Computed values

| crystal | symmetry | system | method | remark | result |
|---|---|---|---|---|---|
| CsRbSnI6 | F-43m | neutral Rb vacancy, 36-atom cell | DFT (PBE) | doubtful: the moment doesn't fit the electron count, so bands are partly filled on this k-mesh | computed highest occupied to lowest unoccupied eigenvalue gap 0.000 eV |
| alpha-AgAlO2 | - | neutral silver vacancy (V_Ag), 28-atom cell | DFT (PBEsol) | - | total spin moment m_s of the cell 1 μB; largest on-site spin moment 0.091 μB |